Simulation summary

Task: estimate the DFT-PBE result for BaCaHfSnO₆ (space group I-4, No. 82).
Answer: formation energy per atom -2.73 eV per atom

Q: What does PBE+D3(BJ) give for ordered NiSe₀.₅Te₀.₅ (space group P4mm, No. 99)?
A: The formation energy per atom is -0.21 eV per atom.